Computed values

1. Ni₃Si [#221], neutral V_Ni defect, rich limits set by the pure elements or spontaneous vacancies, ignoring other compounds: RPBE on r2SCAN geometries (remark: not checked against measurements) formation energy in the Ni-rich limit 1.43 eV, formation energy in the Si-rich limit 0.86 eV
2. carbon vacancy close to the interface between a SiO₂ overlayer and 4H-SiC(1-100), 2.0 Å into the 4H-SiC from interface 1, at a site bonded to 4 Si, Fermi level at the VBM of 4H-SiC, against graphite: HSE06 (remark: one site in one model; not checked against measurements) formation energy of the 0 charge state 4.67 eV, formation energy of the -1 charge state 7.57 eV, formation energy of the -2 charge state 10.45 eV
3. Ru(cyclo[CCHCHCHCH])Cp adsorbed on Al/Ru-terminated RuAl(110): optB88-vdW//rev-vdW-DF2 (remark: the same calculation in rev-vdW-DF2 missed its lab check; an adsorbate's ring lies on the surface, and has nearly left its metal) reaction energy of formation from solid ruthenium, gaseous CH₄ and gaseous H₂ 9.80 eV
4. O vacancy in the near-interface region of SiO₂ on polar-face Al₀.₂₅Ga₀.₇₅N, 3.6 Å into the amorphous SiO2 from interface 1, the metal face, (0001), of Al0.25Ga0.75N against SiO2, at a site bonded to 2 Si, Fermi level at the VBM of Al0.25Ga0.75N, against O2 molecules: HISS (remark: one site in one model; not checked against measurements) formation energy of the +2 charge state -0.23 eV, formation energy of the +1 charge state 2.76 eV, formation energy of the 0 charge state 6.63 eV
5. N_O defect in a-In-Ga-O (In/Ga = 1/5), at an O site originally bonded to Ga at 1.86 Å, Ga at 1.89 Å, In at 2.08 Å, Fermi level at the conduction band minimum, against ½N2 and ½O2: HISS (remark: a learned potential made the glass; not checked against measurements, and a related check on crystals missed; one site in one model; includes a lasting rearrangement of the glass) energy required to form the defect in charge state +1 7.79 eV
6. Ir(cyclo[CH2CH2CHCHCH2CHCHCH])(MeCp) adsorbed on Ir(100): r2SCAN+rVV10//rev-vdW-DF2 (remark: the same calculation in rev-vdW-DF2 missed its lab check; an adsorbate's ring lies on the surface, and has nearly left its metal; close to its periodic image, so may depend on the cell's size) reaction energy of formation from solid iridium, gaseous CH₄ and gaseous H₂ 11.34 eV
7. interstitial O near the interface of amorphous Al2O3 on amorphous SiO2, 0.7 Å into the amorphous SiO2 from interface 2, bonded to 1 Al + 1 Si at charge +1, bonded to 1 Al + 1 Si at charge -2, Fermi level at the VBM of amorphous Al2O3, against O2 molecules: r²SCAN (remark: one site in one model; the defect moves or rebonds away from this site; not checked against measurements) formation energy of the +1 charge state 1.70 eV
8. oxygen interstitial close to the amorphous HfO₂/amorphous InGaZnO₄ interface, 1.1 Å into the amorphous HfO2 from interface 2, bonded to 1 Hf + 1 O + 1 Zn at charge +2, bonded to 3 Hf at charge -2, Fermi level at the VBM of amorphous InGaZnO4, against O2 molecules: HSE06 (remark: one site in one model; its depth differs with its charge; not checked against measurements) formation energy of the +2 charge state -1.36 eV, formation energy of the +1 charge state 0.23 eV
9. atomic N adsorbed on Ru(0001) precovered with 1.3 dmbd per nm², 1.59 nm² cell, dmbd: 2,3-dimethylbutadiene: RPBE//rev-vdW-DF2 (remark: the same calculation in rev-vdW-DF2 missed its lab check on clean surfaces) formation energy w.r.t. NH₃(g) + H₂(g) 0.01 eV
10. As_Al substitutional defect near the Al₂O₃/In₀.₅Ga₀.₅As(001) interface (cation-terminated In₀.₅Ga₀.₅As face), 5.8 Å into the amorphous Al2O3 from interface 1, the upper cation-terminated (001) face of In0.5Ga0.5As against Al2O3, at a site bonded to 5 O, Fermi level at the VBM of In0.5Ga0.5As, against grey As and fcc Al: HISS (remark: one site in one model; includes a wider rearrangement of the stack; not converged with the cell's size; a hybrid's energy for a metal is a doubtful reference; not checked against measurements) formation energy of the 0 charge state 5.62 eV
11. SiH₃SiHSiH₃ adsorbed on Co/Si-terminated CoSi(100) precovered with 0.6 iPr-dad per nm², 1.56 nm² cell, iPr-dad: 1,4-diisopropyl-1,4-diazabutadiene: rev-vdW-DF2 (remark: this method missed its lab check on clean surfaces) formation energy w.r.t. SiH₄(g) + H₂(g) -3.62 eV
12. NiCp adsorbed on Ni/Si-terminated NiSi(111) precovered with 10.4 O per nm², 1.16 nm² cell: rev-vdW-DF2 (remark: this method missed its lab check on clean surfaces; the layer has a lower arrangement that the search missed; the search may have missed a lower arrangement of the layer; may include a further rebuilding of the surface) reaction energy of formation from solid nickel, gaseous CH₄ and gaseous H₂ 4.89 eV, weakening of adsorption relative to the clean surface (positive if weaker) 0.82 eV
13. N_O defect in a-Ga-Zn-O (Ga/Zn = 2/1), at an O site originally bonded to Ga at 1.80 Å, Ga at 1.84 Å, Zn at 2.13 Å, Fermi level at the conduction band minimum, against ½N2 and ½O2: HSE06 (relaxed in HSE06) (remark: a learned potential made the glass; not checked against measurements, and a related check on crystals missed; one site in one model; includes a lasting rearrangement of the glass) energy required to form the defect in charge state 0 4.36 eV
14. AlH3I adsorbed on Al/Cu-terminated η2-CuAl(001) (axes b < c < a): optB88-vdW//rev-vdW-DF2 (remark: the same calculation in rev-vdW-DF2 missed its lab check) reaction energy of formation from solid aluminum, gaseous HI and gaseous H₂ -2.95 eV
15. adsorbed CH₃CHCH on Al-terminated Ni₂Al₃(10-11): optB88-vdW//rev-vdW-DF2 (remark: the same calculation in rev-vdW-DF2 missed its lab check) formation energy w.r.t. CH₄(g) + H₂(g) 1.98 eV
16. Al(iPr-amd)(C2H5) adsorbed on Al-terminated NiAl(100), iPr-amd: N,N'-diisopropylacetamidinate: optB88-vdW//rev-vdW-DF2 (remark: the same calculation in rev-vdW-DF2 missed its lab check) formation energy ΔE_f with respect to solid aluminum and gaseous CH₄, NH₃ and H₂ 4.15 eV
17. CH₃NH adsorbed on Al-terminated D023-ZrAl₃(110): optB88-vdW//rev-vdW-DF2 (remark: the same calculation in rev-vdW-DF2 missed its lab check) formation energy E_f with respect to gaseous CH₄, NH₃ and H₂ -0.67 eV
18. SiHI2 adsorbed on Si-terminated PtSi(011) (axes b < a < c) precovered with 6.3 Cl per nm², 1.58 nm² cell: rev-vdW-DF2 (remark: this method missed its lab check on clean surfaces) formation energy E_f with respect to gaseous HI, SiH₄ and H₂ -1.35 eV, weakening of adsorption relative to the clean surface (positive if weaker) 1.30 eV
19. SiH₃SiH₂SiH₂ on Ni-terminated δ-Ni₂Si(100) (b < a < c setting) with 2.9 CH₂CHCH₂ nm⁻² preadsorbed, 1.05 nm² cell: optB88-vdW//rev-vdW-DF2 (remark: the same calculation in rev-vdW-DF2 missed its lab check on clean surfaces; the layer rearranges into a higher form than its reference, and a lower one may exist; an adsorbate has partly split) formation energy w.r.t. SiH₄(g) + H₂(g) -1.52 eV, weakening of adsorption relative to the clean surface (positive if weaker) 1.76 eV
20. Hf(CpH)(NH2) adsorbed on Hf/N-terminated HfN(100): rev-vdW-DF2 (remark: this method missed its lab check) formation energy ΔE_f with respect to solid hafnium and gaseous CH₄, NH₃ and H₂ 3.31 eV
21. atomic H adsorbed on Al-terminated γ-TiAl(110) precovered with 17.5 Al per nm², 1.37 nm² cell: RPBE//rev-vdW-DF2 (remark: the same calculation in rev-vdW-DF2 missed its lab check on clean surfaces) ΔE_form, H₂(g) reference 0.03 eV, weakening of adsorption relative to the clean surface (positive if weaker) 0.43 eV
22. CH3CHI adsorbed on Rh(111) precovered with 3.0 CH2CHCH2 per nm², 1.01 nm² cell: optB88-vdW//rev-vdW-DF2 (remark: the same calculation in rev-vdW-DF2 missed its lab check on clean surfaces; the layer rearranges into a higher form than its reference, and a lower one may exist; an adsorbed state may be short-lived) formation energy E_f with respect to gaseous CH₄, HI and H₂ 1.11 eV
23. Si-terminated tetragonal MoSi₂(112) with 6.5 CH₃ per nm² preadsorbed plus adsorbed atomic H, 1.24 nm² cell: optB88-vdW//rev-vdW-DF2 (remark: the same calculation in rev-vdW-DF2 missed its lab check on clean surfaces; the surface itself rearranges; an adsorbed state may be short-lived; the layer has a lower arrangement that the search missed; may include a further rebuilding of the surface) ΔE_form, H₂(g) reference -0.35 eV, weakening of adsorption relative to the clean surface (positive if weaker) 0.18 eV
24. gallium interstitial close to the amorphous Al₂O₃/amorphous InGa₃Zn₂O₈ interface, 2.3 Å into the amorphous InGa3Zn2O8 from interface 1, bonded to 4 O at charge +3, Fermi level at the VBM of amorphous InGa3Zn2O8, against α-Ga: HSE06 (remark: one site in one model; includes a wider rearrangement of the stack; not converged with the cell's size; an unsure charge correction; a hybrid's energy for a metal is a doubtful reference; not checked against measurements) formation energy of the +3 charge state -9.25 eV
25. atomic H adsorbed on Al/Rh-terminated RhAl(110) precovered with 4.9 I per nm², 1.01 nm² cell: optB88-vdW//rev-vdW-DF2 (remark: the same calculation in rev-vdW-DF2 missed its lab check on clean surfaces) ΔE_form, H₂(g) reference -0.27 eV, weakening of adsorption relative to the clean surface (positive if weaker) 0.16 eV
26. germanium vacancy (V_Ge) in the vicinity of the Ge(001)-GeO₂ interface, 0.9 Å into the Ge from interface 1, at a site bonded to 2 Ge + 2 O, Fermi level at the VBM of Ge, against Ge: r²SCAN (remark: one site in one model; includes a wider rearrangement of the stack; the carrier is trapped on other atoms nearby; not converged with the cell's size; not checked against measurements) formation energy of the -1 charge state 1.95 eV
27. O vacancy filled by one H in amorphous In-Al-Zn oxide, In:Al:Zn atomic ratio 3:1:2, mean over sites, Fermi level at the conduction band minimum, against ½O2 and ½H2: r²SCAN (remark: a learned potential made the glass; not checked against measurements; some of its traps are shallow in r2SCAN, and may ionise in a larger cell; at some sites another trap is over 1 eV lower) energy required to form the defect in charge state -1 4.80 eV
28. CH₃O(ads) on C₆H₆-precovered Mo(321) with a C₆H₆ areal density of 1.2 × 10^14 cm⁻², 1.67 nm² cell: rev-vdW-DF2 (remark: this method missed its lab check on clean surfaces) formation energy E_f with respect to gaseous CH₄, H₂O and H₂ -0.81 eV
29. ScBr adsorbed on Sc/Si-terminated ScSi(010) (axes c < a < b): RPBE//rev-vdW-DF2 (remark: the same calculation in rev-vdW-DF2 missed its lab check) reaction energy of formation from solid scandium, gaseous HBr and gaseous H₂ -1.48 eV
30. atomic H adsorbed on Si-terminated IrSi(011) (axes b < a < c) precovered with 8.3 I per nm², 1.57 nm² cell: r2SCAN+rVV10//rev-vdW-DF2 (remark: the same calculation in rev-vdW-DF2 missed its lab check on clean surfaces) ΔE_form, H₂(g) reference -0.64 eV, weakening of adsorption relative to the clean surface (positive if weaker) -0.11 eV
31. oxygen interstitial close to the amorphous HfO₂/amorphous In₃GaZn₂O₈ interface, 1.4 Å into the amorphous HfO2 from interface 2, bonded to 2 Hf + 1 O at charge 0, bonded to 2 Hf + 1 Zn at charge -2, Fermi level at the VBM of amorphous In3GaZn2O8, against O2 molecules: r²SCAN (remark: one site in one model; the defect moves or rebonds away from this site; not converged with the cell's size; not checked against measurements) formation energy of the -1 charge state 2.04 eV, formation energy of the -2 charge state 2.46 eV
32. interstitial iron near the Si(001)/SiO₂ interface (model 2), 1.5 Å into the Si from interface 1, bonded to 4 O at charge +2, bonded to 6 Si at charge -2, Fermi level at the VBM of Si, against bcc Fe: HISS (remark: one site in one model; includes a wider rearrangement of the stack; a hybrid's energy for a metal is a doubtful reference; not checked against measurements) formation energy of the -1 charge state 4.27 eV